Simulation summary

orthorhombic AgAl (#62)
functional: r2SCAN-L
density of electronic states g(E) within roughly 0.2 eV on either side of the Fermi level: 0.264 states/eV per atom

tetragonal InAl2N3 (#119)
functional: TASK
calculated direct gap Eg,dir: 2.771 eV

tetragonal LiGaS2 (#122)
functional: rSCAN
formation enthalpy: -1.20 eV/atom

monoclinic La3Bi6SbAs2 (#12), -0.5% biaxial strain in the (010) plane
functional: HSE06
calculated band gap: 0.00 eV

rhombohedral SrCu (#166), -3% uniaxial strain along [0001], other dimensions held
functional: SevenNet-l3i5 (machine-learned potential)
lowest ω_opt(Γ) (< 0 if imaginary): 72.86 cm^-1

monoclinic Sr4As2ClBr (#10), +2% biaxial strain in the (100) plane
functional: PBEsol
remark: without LO-TO splitting
ω_max(Γ): 169 cm^-1

tetragonal AlB3N4 (#115)
functional: optB86b-vdW
calculated band gap: 3.35 eV

orthorhombic La2AlSi2 (#71)
functional: PBEsol
lowest ω_opt(Γ) (< 0 if imaginary): 92.50 cm^-1
electron-phonon interaction constant lambda: 0.772
electronic MFP λe (T = 300 K): 3.471 nm

Nb2WC2 (R3m)
functional: PBEsol
C33: 486.0 GPa
C44: 147.5 GPa
unscreened plasma energy averaged over polarisation directions: 5.900 eV
bare in-plane plasma frequency ωp,ab: 5.497 eV
Drude plasma energy ħω_p along the c axis: 6.634 eV
direction-averaged ρλ: 8.376 10⁻¹⁶ Ω m²

monoclinic Ga6AsP2Sb3 (#12), on the lattice of In6AsP2Sb3
functional: PET-OMAD-S (machine-learned potential)
remark: without LO-TO splitting
ω_max(Γ): 208 cm^-1

tetragonal MgZn4S5 (#82)
functional: PET-OMAD-S (machine-learned potential)
polycrystalline shear modulus in the Voigt-Reuss-Hill approximation: 28.97 GPa
Young's modulus E in the Hill approximation: 76.55 GPa
C11: 102.5 GPa
C12: 51.26 GPa
C13: 59.71 GPa
C33: 94.96 GPa

trigonal Al3As2P (#156)
functional: LDA
calculated direct gap Eg,dir: 2.171 eV